Compound	Case	Theory	Remark	Result
α-cristobalite SiO2(101) terminated by 4.9 non-geminal single silanol groups per nm²	reaction O-Hf(OEt)3* → O-HfH(OEt)2* + MeCH=O (β-hydride elimination; following O-H* + Hf(OEt)4 → O-Hf(OEt)3* + EtOH; the grafted Hf is bonded to one O and one OH of the surface), 1.63 nm² surface cell	r2SCAN+rVV10	not checked against measurements; the saddle may be that of another motion	Ea 2.01 eV; energy barrier of the reverse surface reaction, from adsorbed products 0.09 eV; overall activation energy, largest rise from any state to a later one, with desorption included 2.88 eV
H-terminated Si(111) with one H per top-layer Si atom	etch step (*Si)SiHF2 → *SiF + SiHF(g) (SiHF leaving), 1.15 nm² surface cell	ωB97M-V//r2SCAN+rVV10	r2SCAN+rVV10 missed its lab check on barriers; the products lie above the transition state; the saddle covers only part of the step; the saddle may be that of another motion	Ea 2.24 eV; overall energy barrier, desorption included (largest energy rise from any state to any later state) 2.62 eV